First-principles data

When Mn₂Ni₂Sb in No. 156 is calculated with r²SCAN, the density is 7.59 g/cm³, the energy above competing phases is 100 meV/atom, the cohesive energy is 3.91 eV/atom and the states at Fermi level is 0.22 per eV per atom.
We ran r2SCAN+rVV10 on KBa2InS4 in Cmc21 and found that its volume is 27.6 Å³ per atom.
When Co₉Pd in No. 38 is calculated with r²SCAN, the net moment is 1.65 μB per atom.
When KRhO2 in R-3m is calculated with HSE06, the calculated band gap is 3.27 eV.
When Ni₆GaAl in No. 123 is calculated with r²SCAN, the energy of formation is -0.35 eV per atom.
We ran r²SCAN on FeCoNi in No. 44 and found that its energy of formation is -0.01 eV per atom.
When CsTi2Cl7 in I41/amd is calculated with r2SCAN+U+rVV10, the largest atomic moment is 0.79 μB, the magnetisation is 0.00 T and the lead of parallel spins over the best other order is -7 meV per magnetic atom.
We ran r²SCAN on NaGdS₂ in No. 166 and found that its density is 4.38 g/cm³, its energy above competing phases is -134 meV/atom and its cohesive energy is 4.85 eV/atom.
We ran the learned potential PET-MAD, at its own relaxed structure and not DFT's on CsAg4Cl5 in Pmmn and found that its volume, as a learned potential alone relaxes it is 24.86 Å³ per atom, its formation energy, as a learned potential alone relaxes it is -0.910 eV per atom and its energy above rivals, as a learned potential alone relaxes it is 62 meV per atom.
When CeAl₂PuO₆ in No. 121 is calculated with r2SCAN+U, the energy of formation is -3.60 eV per atom.
We ran r2SCAN+rVV10 on Hg₂S in No. 62 and found that its net moment is 0.00 μB per atom.
When Zn₄TlAs₃ in No. 38 is calculated with HSE06, the calculated band gap is 0.39 eV.
When Co₈Pt in No. 139 is calculated with r²SCAN, the net moment is 1.72 μB per atom.
When BiCdS2Cl in Pnma is calculated with PBE, the energy of formation is -0.66 eV per atom.
When CoReCl₆ in No. 174 is calculated with r2SCAN+U+rVV10, the net moment is 0.00 μB per atom.
When CdPbPo₂ in No. 113 is calculated with r2SCAN+rVV10, the shear modulus is 13 GPa and the Young's modulus is 33 GPa.
We ran r2SCAN+U on Na₃Co₅O₁₀ in No. 8 and found that its net moment is 0.00 μB per atom.
When Si₃O₄F₄ in No. 122 is calculated with r²SCAN, the energy of formation is -3.16 eV per atom.
When GdCI in C2/m is calculated with r2SCAN+rVV10, the volume is 25.1 Å³ per atom.
When Ra2LuPaO6 in C2/m is calculated with r²SCAN, the energy of formation is -3.59 eV per atom.
We ran r²SCAN on NaAgC₂ in No. 123 and found that its volume is 18.4 Å³ per atom.
When NaAgF2 in Fd-3m is calculated with r²SCAN, the energy of formation is -2.04 eV per atom.
We ran r²SCAN on TlBiOF₂ in No. 129 and found that its density is 8.03 g/cm³ and its cohesive energy is 3.67 eV/atom.
We ran r²SCAN on LiSrAsO₄ in No. 82 and found that its volume is 13.6 Å³ per atom.